DFT results

r²SCAN run on SiGe5N8 [R-3m] finished: calculated minimum vertical band gap = 2.654 eV